At the DFT-PBE level, Pa3Sc (100) (space group Pm-3m) shows a surface energy of 1.61 J/m2.
At the r²SCAN+rVV10 level, Ba2Sb (10-11) (space group P6_3/mmc) (remark: perhaps lowered by a distortion) shows a surface energy of 0.47 J/m2.
According to r²SCAN+rVV10, Na3LiSi2O6 (100) (space group P2_1) has a surface energy of 1.08 J/m2.
According to DFT-PBE, CsNi2Cu2Se2 (010) (space group Cmmm) (alternate slab termination, spin-restricted) has a surface energy of 0.47 J/m2.
According to r²SCAN+rVV10, CaRh2B2 (111) (space group Fddd) has a surface energy of 1.67 J/m2.
At the DFT (r2SCAN) level, ZrGa2Al (110) (space group I4/mmm) shows a surface energy of 1.40 J/m2.
At the r²SCAN+rVV10 level, GeAs (100) (space group I4mm) shows a surface energy of 0.63 J/m2.
At the r²SCAN+rVV10 level, Ce3Ru2B2N3 (001) (space group I4/mmm) shows a surface energy of 1.25 J/m2.
According to DFT (r2SCAN), ZnSc2Ga2O7 (11-20) (space group R3m) has a surface energy of 1.30 J/m2.
At the DFT (r2SCAN) level, BaBe2Si2O7 (010) (space group Pmn2_1) shows a surface energy of 0.89 J/m2.
According to DFT (r2SCAN), the (121) surface of Ca2NdMg4Ge4 (space group Imm2) has a surface energy of 0.73 J/m2.
At the r²SCAN+rVV10 level, SrAl4 (101) (space group I4/mmm) shows a surface energy of 1.03 J/m2.